Simulation summary

r2SCAN ΔSCF gives Lu on Hf's site next to W on Hf's site in monoclinic HfO2 in P21/c (charge +1, atom: W with 7 O at 1.86 to 2.21 Å, part of the defect) (remark: such values missed their lab check, which had only other elements) a ΔEB(W 4f) relative to W_Hf (q = +2) of -0.27 eV, an initial-state term of ΔEB(W 4f) (reference: W on the Hf site, defect charge +2) of -0.28 eV and a final-state contribution to the W 4f core-level shift relative to W on the Hf site in charge state +2 of 0.01 eV.